bare Ru(0001), reaction Ir(acac)3 → Ir(acac)2* + acac* (Ir(acac)3 = tris(acetylacetonato)iridium), 1.57 nm² cell by optB88-vdW//r2SCAN+rVV10 (remark: r2SCAN+rVV10 missed its lab check on barriers; crowded by its periodic images; the adsorbed molecule has a nearly broken bond) => activation energy from the adsorbed state 1.21 eV
bare TiN(100), reaction MoO2(acac)2 → C10H13MoO6* + H* (by C-H scission, on the surface's metal atoms; MoO2(acac)2 = bis(acetylacetonato)dioxomolybdenum) at a full inhibitor layer of aniline (bound by aniline → C6H6N* + ½ H2; 4.5 per nm²), 1.78 nm² cell, gas at 10 Pa by transition-state theory on optB88-vdW//r2SCAN+rVV10 (remark: not checked against measurements; from a constrained structure, not a true saddle; its electronic state is in doubt; with estimated vibrations) => Arrhenius activation energy E$_{a}$ with the adsorbed state as initial state, T = 250 °C 3.31 eV, log10 of the rate constant from the adsorbed state in s⁻¹ at 250 °C -22.8, lg of the reactive collision probability at the surface at 250 °C -34.2